Calculated properties

* V2Cr3 (space group I4/mmm): r²SCAN elastic constant (C11) 268 GPa, elastic constant (C12) 43.8 GPa, elastic constant (C13) 43.2 GPa, elastic constant (C33) 267 GPa, elastic constant (C44) 59.6 GPa, elastic constant (C66) 65.2 GPa